Calculated properties

crystal; system; functional; remark; nuclear quadrupole coupling constant C_Q of ¹⁷O [MHz]
amorphous InGaZnO4 generated with a cooling rate of 3 K/ps; "O atom (bonded to 2 Ga and 1 Zn; 2.33 Å from the defect) at an O vacancy with one H 4.4 Å away (charge +1; as H on metal; the missing O was bonded to 2 Ga and 1 Zn; the metals nearest to the vacant site are Ga at 1.8 Å, Ga at 2.0 Å, Zn at 2.7 Å, Zn at 2.9 Å and Zn at 3.2 Å)"; HSE06 on r²SCAN geometries; "such values missed their lab check; a learned potential made the glass; the sign means little, as η is near 1"; 5.66
amorphous InGaO_x (In/Ga = 2/1); "O atom (bonded to 1 In and 2 Ga; 2.67 Å from the defect) at interstitial H (charge -1; as a hydroxyl; nearest metals In at 2.4 Å, In at 2.5 Å, In at 2.5 Å, In at 2.6 Å and Ga at 3.0 Å)"; LAK on r²SCAN geometries; "such values missed their lab check; a learned potential made the glass; metals trap two of the electrons, and in HSE06 such forms are almost never as stable as charge +1; includes a lasting rearrangement of the glass"; 5.42
amorphous InGaO_x (In/Ga = 3/1); "O atom (bonded to 2 In and 1 Ga; 2.81 Å from the defect) at interstitial H (charge -1; as H on metal; nearest metals In at 1.9 Å, In at 2.0 Å, Ga at 2.7 Å, In at 3.2 Å and In at 3.2 Å)"; LAK on r²SCAN geometries; "such values missed their lab check; a learned potential made the glass; usually not the lowest form at this charge; includes a lasting rearrangement of the glass"; 5.61
amorphous InGaO_x (In/Ga = 1/5); "O atom (bonded to 1 In and 3 Ga; to 3 Ga without the defect; 2.55 Å from the defect) at an O vacancy holding two H (charge 0; as two H on metals; the missing O was bonded to 1 In and 2 Ga; nearest metals Ga at 2.0 Å, In at 2.0 Å, Ga at 2.4 Å, Ga at 3.0 Å and Ga at 3.2 Å)"; HSE06 on r²SCAN geometries; "such values missed their lab check; a learned potential made the glass"; 2.06